Formula  Space group  Theory  Calculated electronic band gap [eV]
monoclinic LaIO$_{4}$  Cc, no. 9  r2SCAN+rVV10  2.47